We ran rVV10 on C26H8F4N4S2 [P21/c] (remark: doubtful: the gap is so narrow that the bands may be inverted) and found that its directional harmonic mean hole mass ⟨1/m_h*⟩⁻¹ is 2.838 m_0.
When monoclinic C6HI2N3O6 [No. 5] is calculated with r2SCAN+D3(BJ) (remark: doubtful), the directional harmonic mean hole mass ⟨1/m_h*⟩⁻¹ is 3.866 m_0.